Computed values

Within r²SCAN+rVV10, AlGeSe4 (I-42m) is found to have a magnetization M of 0.00 μB/atom.